At the HSE06 level, Ca2RhCuN (P4/mmm) shows an atomic volume of 18.8 Å^3/atom.